Computed values

Q: What does rev-vdW-DF2 give for Ce2GeBr2 (P-3m1)?
A: The degree of spin polarisation around EF is 75.53 % and the max. atomic spin moment ms is 0.821 Bohr magnetons.

Q: What does rev-vdW-DF2 give for Ce6Ge3Br4Cl2 (C2/m)?
A: The degree of spin polarisation around EF is 75.77 %, the max. atomic spin moment ms is 0.828 Bohr magnetons and the ΔE_mix vs. P-3m1 Ce2GeBr2 and P-3m1 Ce2GeCl2 is 2.456 meV atom⁻¹.

Q: What does DFT-PBEsol give for substitutional manganese on the silicon site (MnSi) in Pt2Si (I4/mmm) (1 in 8)?
A: The degree of spin polarisation around EF is 1.49 %, the net spin magnetization integrated over the cell is 4.393 Bohr magnetons and the max. atomic spin moment ms is 3.634 Bohr magnetons.

Task: estimate the DFT-r2SCAN result for a neutral chromium vacancy (VCr) in CrMn2Si (P4/mmm) (32-atom cell) (remark: doubtful).
Answer: degree of spin polarisation around EF -69.36 % and max. atomic spin moment ms 2.037 Bohr magnetons

Task: estimate the DFT-HSE06 result for PtNiCu2 (P4mm) (remark: doubtful).
Answer: degree of spin polarisation around EF -21.25 % and max. atomic spin moment ms 1.198 Bohr magnetons

Task: estimate the DFT-r2SCAN result for Cd substituting for Al in Fe3Co4Al (P4/mmm) (1 in 4) (remark: doubtful).
Answer: degree of spin polarisation around EF 7.29 %

Q: What does DFT-HSE06 give for a neutral cobalt vacancy (VCo) in Ir2CoPt (R3m) (36-atom cell) (remark: doubtful: the cells may be in different spin or electronic states, so their differences needn't come from the stated change)?
A: The degree of spin polarisation around EF is -1.66 %, the net spin magnetization integrated over the cell is 22.16 Bohr magnetons and the max. atomic spin moment ms is 2.389 Bohr magnetons.

Q: What does DFT-r2SCAN give for Mg4MnNi7 (Cmm2) (close pair) (remark: doubtful)?
A: The degree of spin polarisation around EF is -9.64 % and the net spin magnetization integrated over the cell is 9.586 Bohr magnetons.

Q: What does DFT-PBEsol give for MoMnCo6 (Amm2) (remark: doubtful)?
A: The degree of spin polarisation around EF is -25.04 % and the max. atomic spin moment ms is 2.100 Bohr magnetons.

Task: estimate the DFT-PBEsol result for the CoCu6Al(11-20) surface (R-3m) (10.1 Å film) (remark: doubtful).
Answer: degree of spin polarisation around EF -53.57 %

Q: What does DFT-PBEsol give for Zr substituting for Sr in cubic perovskite SrFeO3 (Pm-3m) (12.5% Zr) (remark: doubtful)?
A: The degree of spin polarisation around EF is -38.15 %.

Q: What does DFT-PBEsol give for MnFePd2Ni4 (P4/mmm) (under +0.5% of biaxial strain in the (001) plane) (remark: doubtful: the average over energy may be far from the value at the Fermi level itself, and can even change the other way)?
A: The degree of spin polarisation around EF is -27.49 %.

Task: estimate the DFT (LDA) result for Sb substituting for Si (site 2 of 3) in Fe11Si5 (Pm-3m) (1 in 10) (remark: doubtful: the average over energy may be far from the value at the Fermi level itself, and can even change the other way).
Answer: degree of spin polarisation around EF 17.30 %

Task: estimate the DFT-PBEsol result for substitutional sodium on the indium site (NaIn) in D019 Ni3In (1 in 6) (remark: doubtful: the average over energy may be far from the value at the Fermi level itself, and can even change the other way).
Answer: degree of spin polarisation around EF -29.12 %

Q: What does SCAN+rVV10 give for Li6FeCl8 Suzuki phase?
A: The degree of spin polarisation around EF is -100 % and the max. atomic spin moment ms is 3.600 Bohr magnetons.

Task: estimate the r²SCAN+D3(BJ) result for substitutional scandium on the molybdenum site (Sc(Mo)) (next to 3 S and 3 Se) in Mo2V2S5Se3 (P1) (1 in 4).
Answer: degree of spin polarisation around EF 3.53 %, net spin magnetization integrated over the cell 4.119 Bohr magnetons and max. atomic spin moment ms 0.878 Bohr magnetons